DFT results

PBEsol predicts that Co2Ir3W in C2/m, #12 has a shortest Ir–neighbor distance in the first coordination shell of 2.600 Å and a distance from iridium to the furthest atom in its first coordination sphere of 2.759 Å.